Simulation summary

| formula | case | theory | remark | magnitude of the energy change of the defect from one domain to the other [eV] |
|---|---|---|---|---|
| La-for-Hf substitution at the (100)-plane 180° ferroelectric domain wall in o-phase (Pca2_1) HfO₂ | with the tetragonal pattern kept and the polar layers in register, charge -1, defect at (0.5, 0, 0.5) of the non-polar parent's cell, one defect per 51 Å² of wall | r2SCAN on r2SCAN+rVV10 geometries | not checked against measurements; uncorrected for its images' field, which can attract the wall | 0.003 |
| vacant O site at the 180° domain wall lying in the (100) plane of the polar o-phase (Pca2₁) of HfO₂ | with the tetragonal pattern kept and the polar layers in register, charge 0, defect at (0.25, 0.25, 0.25) of the non-polar parent's cell, 4-fold O site, one defect per 51 Å² of wall | r2SCAN on r2SCAN+rVV10 geometries | not checked against measurements | 0.004 |
| polar orthorhombic Pca2₁ Hf₀.₅Zr₀.₅O₂ with Al on an Hf site paired with a vacant O site at the 180° domain wall on (100) | with the tetragonal pattern reversed and the polar layers in register, cations ordered in planes that alternate along c, charge +1, defect at (0, 0, 0) and (-0.25, -0.25, -0.25) of the non-polar parent's cell, 3-fold O site, one defect per 51 Å² of wall | r2SCAN on r2SCAN+rVV10 geometries | not checked against measurements; the defect changes its form as the wall passes; the defect's form is only metastable; uncorrected for its images' field, which can attract the wall | 0.183 |
| Y-for-Hf substitution at the (100)-plane 180° ferroelectric domain wall in o-phase (Pca2_1) Hf₀.₅Zr₀.₅O₂ | with the tetragonal pattern kept and the polar layers in register, cations ordered in planes that alternate along c, charge -1, defect at (0, 0, 0) of the non-polar parent's cell, one defect per 51 Å² of wall | HSE06 on r2SCAN+rVV10 geometries | not checked against measurements; the two domains differ here, though by symmetry they shouldn't; uncorrected for its images' field, which can attract the wall | 0.029 |
| Si-for-Hf substitution at the (100)-plane 180° ferroelectric domain wall in o-phase (Pca2_1) Hf₀.₅Zr₀.₅O₂ | with the tetragonal pattern reversed and the polar layers in register, cations ordered in planes that alternate along c, charge 0, defect at (0, 0, 0) of the non-polar parent's cell, one defect per 51 Å² of wall | r2SCAN on r2SCAN+rVV10 geometries | not checked against measurements; the defect partly reverses its neighbours | 0.018 |